Calculated properties

crystal & space group & system & method & result \\
\hline
MnFe4Co2 & Fmm2 & - & PBEsol & cell length a 2.771 Å; b-axis length 3.957 Å; unit-cell edge length c 27.66 Å \\
MgGa$_2$GeN$_4$ & I$\bar{4}$2m, no. 121 & (100) face, 11.4 Å film & PBEsol+D3 & electron affinity 5.56 eV \\
Sc$_6$Sn$_2$Si & P31m, no. 157 & point defect $\mathrm{Y_{Sc}}$ (12-fold site), 1 in 18 & HISS & average DOS within approximately ±0.4 eV of the Fermi level 0.744 states/eV per atom \\
Zr$_2$WSi$_2$ & P4/mbm, no. 127 & (100) face, 10.0 Å film & r2SCAN & surface energy σ 2.66 J/m2 \\
YTiCu3Pd3 & Pm & - & PBEsol & E$_{form}$ -0.43 eV atom⁻¹ \\
CdSn$_2$O$_2$Br$_2$ & C2/m, no. 12 & - & LDA & E$_{form}$ -1.26 eV atom⁻¹ \\
SrGaN & P4/nmm, no. 129 & (100) face, 13.2 Å film & HSE06 & average DOS within approximately ±0.2 eV of the Fermi level 0.110 states/eV per atom \\
Zr$_4$Mo$_4$SiGe$_3$ & Pm, no. 6 & - & PBEsol & polycrystalline longitudinal sound velocity 6.237 km/s; aggregate shear-wave velocity V$_S$ 3.480 km/s; Debye temperature Θ$_D$ from the average sound velocity 449.3 K \\